formula & symmetry & system & method & remark & result \\
\hline
corundum-type Ga$_{2}$O$_{3}$ & - & Mg$_{\mathrm{Ga}}$, charge state -1, free-carrier scattering neglected, defect concentration 1 × 10²⁰ cm⁻³, directionally averaged & r2SCAN + T-matrix and Boltzmann transport & this method missed its lab check on dopants that give free carriers; the defect's scattering is probably a little low & lattice thermal conductivity at 300 K (free paths limited by boundaries to 20 nm) 5.74 W/(m K); lattice thermal conductivity at 300 K (free paths limited by boundaries to 100 nm) 8.94 W/(m K); lattice thermal conductivity at 300 K (free paths limited by boundaries to 1000 nm) 13.3 W/(m K) \\
rhombohedral GaInZnO$_{4}$ & R3m & Be$_{\mathrm{Ga}}$, orientationally averaged, ordered configuration, 1×10²⁰ cm⁻³ defects in the -1 charge state, without scattering by free carriers & r2SCAN + T-matrix and Boltzmann transport & this method missed its lab check on dopants that give free carriers; the defect's scattering is probably a little low; the real, disordered material conducts heat much less well & lattice thermal conductivity at 300 K (free paths limited by boundaries to 20 nm) 4.93 W/(m K); lattice thermal conductivity at 300 K (free paths limited by boundaries to 100 nm) 8.51 W/(m K); lattice thermal conductivity at 300 K (free paths limited by boundaries to 1000 nm) 14.5 W/(m K) \\
cubic BAs & - & Al$_{\mathrm{i}}$, +1 charge state, excluding phonon scattering by free carriers & PBEsol (partly with r2SCAN force constants) + T-matrix and Boltzmann transport & the same calculation in r2SCAN missed its lab check on dopants that give free carriers; rough, as its electronic state depends on the k-points; the force constants are rough & lattice thermal conductivity at 300 K (1e17 defects/cm³) 1220 W/(m K); lattice thermal conductivity at 300 K (1e18 defects/cm³) 968 W/(m K); lattice thermal conductivity at 300 K (1e19 defects/cm³) 399 W/(m K); lattice thermal conductivity at 300 K (1e20 defects/cm³) 127 W/(m K); lattice thermal conductivity at 300 K (1e21 defects/cm³) 54.9 W/(m K) \\
4H-SiC & P63mc & interstitial N, 4H polytype, neutral, 1 unpaired electron, 1e20 defects/cm³ & r2SCAN + T-matrix and Boltzmann transport & this method missed its lab check; leaves out scattering by the defect's spin or reorientation & lattice thermal conductivity at 300 K (perpendicular to c) 248 W/(m K); lattice thermal conductivity at 300 K (along c) 209 W/(m K) \\